- VTl3Se4 (space group #217), point defect P_Se, 1 out of 16: PBEsol unit-cell edge length a 7.621 Å, mean dopant–nearest-neighbour distance 2.250 Å, volume change per atom -1.468 %
- orthorhombic MgGeN2, (010) face, 9.9 Å slab: PBEsol mean nearest-neighbour distance 1.879 Å, extent of the slab's atomic coordinates along the surface normal 8.573 Å, shortest interatomic distance 1.748 Å
- AlGa3P3As (space group Amm2): r2SCAN (remark: doubtful: it includes the strain energy of another functional's geometry) enthalpy of mixing ΔH_mix from the Amm2 end members Ga4P3As and Al4P3As -1.978 meV atom⁻¹
- 4H hexagonal Ag, (0001) face, 16.9 Å slab: LDA (remark: doubtful: it includes the strain energy of another functional's geometry) E_surf 1.14 J m⁻² [lab value: Ag (phase not stated): mean surface energy = 1.12 J/m² (at melting point)]
- β-ZrNCl, free-standing 2D crystal, 2-layer: r²SCAN+D3(BJ) mean nearest-neighbour distance 2.337 Å, thickness d from the bottommost to the topmost atom 15.45 Å, mean interlayer spacing ⟨d⟩ 9.223 Å
- Ti2CrN3 (space group I4/mmm), (110) surface, 6.3 Å film: PET-OMat-S (machine-learned potential) E_surf 0.99 J m⁻²
- NbYSi4 (space group #38), point defect C_i⁰, 30-atom host supercell: r2SCAN density of states within about 0.4 eV of the Fermi energy 0.328 states/eV per atom
- B-Ta2O5 (space group #15), point defect O_i⁰, 28-atom host supercell: r2SCAN maximum atomic displacement in the host lattice 0.722 Å